First-principles data

Q: What does r2SCAN give for the (31-1) surface of monoclinic Ca2ScTaN4 (P2/m, #10) (Ca2ScTaN4-terminated, with Ca2ScTaN4 beneath)?
A: The out-of-plane displacement of outer scandium atoms (positive away from the slab centre) is -0.14 angstrom, the out-of-plane displacement of outer tantalum atoms (positive away from the slab centre) is -0.35 angstrom and the out-of-plane displacement of outer calcium atoms (positive away from the slab centre) is 0.24 angstrom.

Task: estimate the r2SCAN result for the (001) surface of tetragonal LaMnCoSi2 (I-4m2, #119) (terminated by half a plane of La, with Si beneath).
Answer: E_surf 1.6 J m-2

Q: What does HSE06 give for the (C_Si–Hf_Si) defect complex in quartz (silicon dioxide) (P3_221, #154) (remark: C_Si–Hf_Si(-2) can rearrange into a lower defect; C_Si–Hf_Si(-2) has rearranged away from the named sites; the host may rearrange around C_Si–Hf_Si(-2); C_Si–Hf_Si can rearrange into a lower defect; some electrons of C_Si(-2) may be the host's own; the host may rearrange around C_Si(-2))?
A: The pair binding energy (positive means attraction) for Fermi level at the conduction band minimum is 2.41 eV.

Task: estimate the HSE06 result for the (Mg_B–Mg_B) defect complex in hexagonal boron nitride (remark: Mg_B–Mg_B can rearrange into a lower defect).
Answer: defect magnetic moment μ in the q = 0 state 0 Bohr magnetons and defect magnetic moment μ in the q = -2 state 0 Bohr magnetons